formula; case; functional; remark; result
hydroxylated α-Al₂O₃(0001) surface with 15.3 bridging OH groups per nm²; Al atom (bonded to 3 N, and to O of the surface) of intact adsorbed Al(NMe2)3, adsorbate coverage of 0.73 per nm²; r2SCAN ΔSCF on r2SCAN+rVV10 geometries; its lab check passed, but had no case like this; "Al 2p3/2 binding energy shift relative to the substrate peak -0.10 eV; Al 2p3/2 CLS in the initial-state approximation, relative to the substrate peak -0.22 eV; Al 2p3/2 final-state shift vs. the substrate line 0.12 eV"
F-covered AlN(0001) (3 F per 4 topmost Al); "surface Al atom (bonded to 3 N; 2.0 Å below the adsorbate-free surface's top heavy atom) beside intact adsorbed HNMe2, adsorbate coverage of 1.00 per nm²"; PBEsol ΔSCF on r2SCAN+rVV10 geometries; "its lab check passed, but had no case like this; the slab has an unscreened polarization field; the slab's own field lowers the top's lines by roughly 0.55 eV against the substrate's; a bond of the surface opens"; Al 2p3/2 binding energy shift relative to the substrate peak 0.60 eV